DFT results

CoO (P63mc), (11-20) surface, 8.6 Å film
functional: HSE06
remark: not the ground state
maximum local spin moment: 2.462 Bohr magnetons